ωB97X-D3(BJ) run on gaseous PtF3⁻, singlet, anion of: platinum trifluoride finished: zero-point energy = 0.133 eV
LAK run on Cu4Bi5S10 in C2/m, monoclinic, r2SCAN-relaxed structure, b < c < a finished: product ρλ of resistivity and mean free path (constant mean free path, from the conductivity's mean over directions) = 65.5 ×10⁻¹⁶ Ω m²
DFT (LDA) run on ZrO2 + 3.12 at.% Ca (cation basis), orthorhombic Pbca, antipolar, with 1.56% of O sites empty to balance the dopant charge, 0 GPa, Zr31CaO63 quasirandom supercell, single configuration (remark: not checked against measurements) finished: energy relative to the polar Pca21 phase = -11.0 meV per formula unit
RPBE//r²SCAN+rVV10 run on F-covered Ge(100) at 15.6 F atoms/nm², starting from the clean p(2×2) buckled-dimer surface, reaction F(g) → F(surface), 1.28 nm^2 surface supercell (remark: r2SCAN+rVV10 missed its lab check on metals; a rebuilt layer, which a real surface needn't reach) finished: mean reaction energy (from zero up to this coverage) = -4.01 eV
HSE06-D3(BJ)//r²SCAN+rVV10 run on GaF3 in its bulk form in R-3c, etch reaction GaF3(s) + 2 H(Me2amd)(g) → GaF(Me2amd)2(g) + 2 HF(g) (Me2amd = N,N'-dimethylacetamidinate) (remark: only r2SCAN+rVV10 has a lab check's verdict) finished: overall reaction energy per atom removed = 1.98 eV
transition-state theory on ωB97M-V//r²SCAN+rVV10 with a CCSD(T) cluster correction run on chlorine-terminated Si(001)-2×1 surface with SB steps in the rebonded configuration, reaction GeH4(g) + Cl* → H* + GeH3Cl(g) (exchange with a surface group; the two bonds swap partners) at a surface Si atom that is rebonded to a step, periodic surface cell, 4.73 nm² (remark: not checked against measurements) finished: log10 of the rate of crossing the barrier in s⁻¹ (from the gas at 1 Torr, per free site, 400 °C) = -9.0, log10 of the rate of crossing the barrier in s⁻¹ (from the gas at 1 Torr, per free site, 600 °C) = -6.2, log10 of the rate of crossing the barrier in s⁻¹ (from the gas at 1 Torr, per free site, 800 °C) = -4.4, log10 of the rate of crossing the barrier in s⁻¹ (from the gas at 1 Torr, per free site, 1000 °C) = -3.2, log10 of the rate constant of crossing the barrier in s⁻¹ (from the adsorbed state, 400 °C) = -1.7, log10 of the rate constant of crossing the barrier in s⁻¹ (from the adsorbed state, 600 °C) = 1.5
r²SCAN+rVV10 run on HfO2:Mg (3.12 cat%) in the monoclinic P21/c phase with compensating V_O on 1.56% of sites, Hf31MgO63 SQS supercell, one configuration, matched to the polar phase's (111) plane at -2% biaxial strain, own lowest-energy orientation (remark: not checked against measurements; the monoclinic phase is strongly distorted) finished: energy relative to the polar Pca21 film = 12.7 meV per formula unit
rev-vdW-DF2 run on a single S adatom on graphene (remark: not checked against measurements) finished: adsorption energy from the free atom (negative if bound) = -0.770 eV
r²SCAN ΔSCF run on amorphous InGaZnO4 cooled from the melt at 270 K/ps, Ga atom (neighbours O at 1.83, 1.85 and 1.86 Å; H at 1.64 Å; nearest metal Zn at 2.83 Å; 1.64 Å from the defect) at an O vacancy holding two H (charge 0; as two H on metals; the missing O was bonded to 2 In, 1 Ga and 1 Zn; nearest metals Ga at 1.8 Å, In at 2.2 Å, In at 2.3 Å, Zn at 2.3 Å and In at 3.6 Å) (remark: not checked against measurements; a learned potential made the glass) finished: core-level Ga 2p binding-energy shift (relative to its element's mean in the defect-free film) = 0.08 eV
DFT-PBEsol run on amorphous SiO2 with 4.1 OH per nm², band of the bend of OH bonded to Si (mixed with the Si-O stretch of OH bonded to Si; motion of the slab's own bonds; the 4th highest in wavenumber of 4 such; 3 modes per cell), 1.5 nm² cell (remark: not checked against measurements; one small patch, and a learned potential made the glass; less sure, as it couples to atoms that were held; rough, from few k-points) finished: infrared intensity (per cell, summed over both in-plane directions) = 750 km/mol
r²SCAN-D4//ωB97X-D3(BJ) run on gas-phase dissociative ionization e⁻ + Hf(MeCp)(NMe2) → Hf(NMe2) + MeCp⁺ + 2 e⁻ (remark: not checked against measurements; a ground state's spin is unsure) finished: thermochemical threshold energy at 0 K = 11.94 eV
ωB97X-D3(BJ) run on gaseous Mo(CO)3, name: tricarbonylmolybdenum finished: Hirshfeld charge on the Mo atom = 0.50 e, Hirshfeld charge on each carbonyl ligand = -0.17 e
DFT-r2SCAN run on 4H-SiC in P63mc, hexagonal, Cl atom occupying a C lattice site neighboring a C-site vacancy, C(k) and C(k) sites, total magnetization 0 μ_B (q = +3) and 1 μ_B (q = +2), metastable structure at q = +3 (remark: such energies were too low in their lab check) finished: vertical emission energy if radiative (electron capture at charge +3) = 1.46 eV, vertical photoionization energy (electron release from charge +2) = 2.59 eV, vertical photoionization energy (hole release from charge +3) = 1.14 eV
DFT (LDA) run on Ce-doped rutile TiO2 (3 Ce replacing Ti in 8 formula units), stress-free C2 structure, single quasirandom configuration, undistorted rutile axes chosen so that a ≤ b (remark: not checked against measurements; undoped rutile TiO2 comes out much too soft; includes local shifts around the defects) finished: mean polar displacement of Ti along a = 0.160 Å, mean polar displacement of Ti along b = 0.160 Å, mean polar displacement of Ti along c = 0.000 Å
r²SCAN+rVV10 run on amorphous Al2O3 surface with an OH density of 7.2 nm⁻², reaction O-H* + MoO2Cl2 → O-MoO2Cl* + HCl at a full inhibitor layer of ethanethiol (bound by EtSH + OH* → C2H5S* + H2O; 4.5 per nm²), less one molecule per cell,, simulation cell cross-section 1.11 nm² (remark: one patch of a glass that a learned potential made; the slab has a lower form) finished: Bader charge of the reacting O atom at the transition state = -1.34 e, Bader charge of the reacting H atom at the transition state = 0.53 e, Bader charge of the reacting Mo atom at the transition state = 2.57 e, Bader charge of the reacting Cl atom at the transition state = -0.61 e
rev-vdW-DF2 run on atomic H adsorbed on Ni/Si-terminated NiSi(111) precovered with 3.5 Cl per nm², 1.16 nm² cell (remark: this method missed its lab check on clean surfaces; the layer rearranges into a higher form than its reference, and a lower one may exist) finished: formation energy (against H2(g)) = -0.09 eV, change in adsorption energy from the clean surface (positive if weaker) = 0.52 eV
HSE06 on r²SCAN geometries run on a-InGaZnO (In:Ga:Zn = 3:1:2), Zn atom (bonded to 3 O; to 4 O without the defect; 1.84 Å from the defect) at an O vacancy (charge 0; the missing O was bonded to 1 In, 1 Ga and 2 Zn; nearest metals In at 1.4 Å, Zn at 1.8 Å, Zn at 2.6 Å, Ga at 3.0 Å and Ga at 3.6 Å) (remark: such values missed their lab check; a learned potential made the glass) finished: quadrupole coupling C_Q of ⁶⁷Zn = 10.5 MHz
PBEsol at r²SCAN's lattice run on bixbyite In2O3, N atom occupying an O lattice site neighboring a Si atom occupying an In lattice site, charge +3, C1 symmetry, local vibrational mode: the 2nd highest of 6, shared by the defect's N and Si (remark: its lab check passed, but had no case like this) finished: harmonic wavenumber = 763 cm-1
HSE06 + a hydrogenic model with r²SCAN's band mass run on 2H-WS2 in P63/mmc, interstitial Li (remark: a lower state may be missing; this method missed its lab check) finished: transition level above valence band (+1/0) = 1.51 eV, transition level below conduction band (+1/0) = 0.08 eV
detailed balance with unit sticking on rev-vdW-DF2 run on CH3NCH2 adsorbed on Si-terminated ZrSi2(021) (axes c < a < b) (remark: this method missed its lab check on binding energies) finished: log10 of the desorption rate constant in s⁻¹ (200 °C) = 0.0, log10 of the desorption rate constant in s⁻¹ (300 °C) = 3.1, log10 of the desorption rate constant in s⁻¹ (400 °C) = 5.3
DFT-r2SCAN run on a-InGaZnO (In:Ga:Zn = 2:1:3), O atom (bonded to 2 In and 1 Ga; 1.78 Å from the defect) at interstitial H (charge +1; as a hydroxyl; nearest metals Ga at 2.4 Å, In at 2.6 Å, In at 2.7 Å, In at 2.8 Å and In at 3.1 Å) (remark: such values missed their lab check; a learned potential made the glass) finished: quadrupole coupling C_Q of ¹⁷O = 3.92 MHz, field-gradient asymmetry η = 0.41
r²SCAN+rVV10 run on gaseous (tert-butylimido)tris(diethylamido)niobium (Nb(NtBu)(NEt2)3), C atom (bonded to 3 H and C; the lower in binding energy of 2 such; one of 3 alike), molecule in isolation finished: bond length C-H = 1.09 Å, bond length C-C = 1.53 Å
r²SCAN-D4//ωB97X-D3(BJ) run on gas-phase ion-pair formation e⁻ + GeMe3(OPh) → GeMe3⁺ + OPh⁻ + e⁻ (remark: not checked against measurements) finished: thermochemical threshold energy at 0 K = 7.34 eV
transition-state theory with Eckart tunneling on CCSD(T)//ωB97X-D3(BJ) run on gas-phase ligand-exchange reaction SiCl4 + Si2H6 → SiHCl3 + SiH3SiH2Cl (remark: not checked against measurements) finished: log10 of the rate constant in cm³ molecule⁻¹ s⁻¹ (100 °C, high-pressure limit) = -40.6, log10 of the rate constant in cm³ molecule⁻¹ s⁻¹ (200 °C, high-pressure limit) = -35.0, log10 of the rate constant in cm³ molecule⁻¹ s⁻¹ (300 °C, high-pressure limit) = -31.3, log10 of the rate constant in cm³ molecule⁻¹ s⁻¹ (400 °C, high-pressure limit) = -28.7
B2GP-PLYP-D3(BJ)//ωB97X-D3(BJ) run on gaseous InMe(NMe2), name: (dimethylamido)(methyl)indium (remark: not checked against measurements) finished: vertical ionization energy = 7.17 eV, adiabatic ionization energy = 6.06 eV, vertical electron affinity = 1.13 eV, adiabatic electron affinity = 1.59 eV, anion vertical detachment energy = 1.83 eV
DFT-r2SCAN run on a-InGaZnO (In:Ga:Zn = 4:2:3), O atom (bonded to 2 In and 2 Zn; 3.72 Å from the defect) at interstitial H (charge -1; as a hydroxyl; nearest metals Zn at 2.6 Å, In at 2.6 Å, In at 2.7 Å, Ga at 2.8 Å and Ga at 3.1 Å) (remark: not checked against measurements; a learned potential made the glass; it may ionize in a larger cell; metals trap two of the electrons, and in HSE06 such forms are almost never as stable as charge +1; without the cell's charged background, about 0.2 eV higher per unit of positive charge; with the core hole its sign may differ) finished: initial-state O 1s binding-energy shift (relative to its element's mean in the defect-free film) = 0.20 eV, initial-state O 1s binding-energy shift (relative to the same atom without the defect) = -0.16 eV
ωB97M-V/SMD//B3LYP-D4 with no outer waters run on aqueous [Ce(NH3)(H2O)8]⁴⁺, tricapped trigonal prismatic, singlet finished: HOMO energy = -12.308 eV, LUMO energy (may be a diffuse state) = -3.565 eV, continuum solvation energy = -3094.2 kJ/mol, dipole moment (about the center of mass) = 2.03 D
DFT-PBEsol run on anatase-phase TiO2 with 1 Lu substituted for Ti and 1 H inserted interstitially in a cell of 8 formula units, lowest-energy config. found, stress = 0, SG Cm (remark: not checked against measurements; 4f levels left out) finished: theoretical band gap = 2.2 eV
B3LYP-D4/C-PCM with no outer waters run on [Bi(SO4)(H2O)6]⁺ in aqueous solution, capped trigonal prismatic, singlet, ligand bound by 1 sulfuryl O; ligand, in any protonation state: sulfate finished: O-H bond length of the most positive H = 0.973 Å, zero-point energy = 426.0 kJ/mol, coordination number of Bi = 7
r²SCAN on r²SCAN+rVV10 geometries run on uncovered (0001) face of ruthenium, reacted SiH3(NEt2) (split into C4H10NSi (on Ru) and 3 × H (on Ru)), θ = 0.99 nm⁻² (remark: other products may be lower) finished: work function with the adsorbate = 4.03 eV
LAK on r²SCAN geometries run on a-InGaZnO (In:Ga:Zn = 5:1:6), Zn atom (bonded to 5 O; 3.03 Å from the defect) at an O vacancy holding one H (charge -1; as H on metal; the missing O was bonded to 2 In and 2 Zn; nearest metals Zn at 1.8 Å, In at 2.0 Å, Zn at 2.3 Å, In at 2.7 Å and In at 3.7 Å) (remark: such values missed their lab check; a learned potential made the glass; it may ionize in a larger cell; metals trap two of the electrons, and in HSE06 such forms are almost never as stable as charge +1) finished: quadrupole coupling C_Q of ⁶⁷Zn = 18.6 MHz
HISS run on O vacancy near where SiO2 meets the (11-20) face of 4H-SiC, 0.0 Å into the amorphous SiO2 from interface 1, total charge 0, reaction: Si-Si + H2O → Si-OH + H-Si (remark: one path at one site in one model; an end point may not be fully relaxed; may include a change elsewhere in the stack; not checked against measurements) finished: reverse barrier = 1.83 eV